First-principles data

When TaCr3S8 in R-3m (spins parallel) is calculated with hybrid DFT (HSE06), the net magnetic moment μ is 0.64 μB/atom.
We ran MACE-MPA-0 (machine-learned potential) on Hg3Mg2BaO6 in C2/m and found that its bulk modulus B_0 is 68 GPa.
We ran PET-MAD-S 1.6 (machine-learned potential) on Ga5N3Se3 in Pmm2 (remark: without LO-TO splitting) and found that its highest-frequency Γ mode without LO–TO splitting is 625 cm⁻¹.
We ran r²SCAN+rVV10 on Zn2MgCl6 in C2/m and found that its unit-cell edge length a is 15.52 angstrom, its b lattice parameter is 3.565 angstrom, its c is 7.132 angstrom, its volumetric mass density is 3.181 g/cm^3, its avg. NN distance r_NN is 2.458 angstrom and its β angle of the conventional unit cell is 103.3 degrees.
When RbVBr3 in P63/mmc is calculated with PBEsol0, the calculated band gap E_g is 3.87 eV.
When NbLi3O8 in I-42m is calculated with DFT (r2SCAN), the bulk modulus B_0 is 56 GPa.
We ran MS1 on InVSbF6 in P3 (uud state) and found that its net magnetic moment μ is 0.11 μB/atom.
We ran DFT-LDA on SrPbBi4O8 in Cm (on the lattice of BaSrBi4O8) and found that its hole effective mass (harmonic mean over directions) is 3.033 m_0.